Calculated properties

VS2H [R3m], uniaxially strained by +1% along [1-100]
functional: r²SCAN-L
remark: doubtful
mean electron effective mass: 1.06 m_e

PtCo2 [Cmcm], ε = -3.6% along [100], all other strain components zero
functional: DFT (LDA)
density of states within about 0.2 eV of the Fermi level: 0.811 states/eV per atom
spin polarisation near the Fermi level: -49.70 %
largest spin moment on one atom: 1.682 μB
magnetocrystalline anisotropy (positive for an easy axis): 0.301 meV/atom
magnetocrystalline anisotropy per volume (positive for an easy axis): 4.248 MJ/m³
orbital moment of the most magnetic element: 0.041 μB

Ga2Ni3Sc [P63/mmc]
functional: hybrid DFT (HSE06)
volume: 13 Å³/atom

CoAl6Ge2 [P-6]
functional: MACE-MPA-0 (machine-learned potential)
remark: doubtful: a label or description may not fit the structure that was computed
energy relative to the P-62m order with 50% unlike pairs: 78.52 meV/atom